Computed values

1. Si, Cu$_{\mathrm{i}}$ defect, charge 0, spin 1/2, about Td symmetry, nucleus: Si with 4 Si at 2.35 to 2.36 Å, 4.78 Å from the atom with the most spin, mean of 4 alike: hybrid DFT (HSE06) (remark: probably depends on the cell's size; the isotropic part lacks core polarization) smallest-magnitude principal value of the ²⁹Si hyperfine tensor -64.4 MHz, median-magnitude eigenvalue of A(²⁹Si) -64.4 MHz, ²⁹Si A-tensor eigenvalue of greatest magnitude -70.7 MHz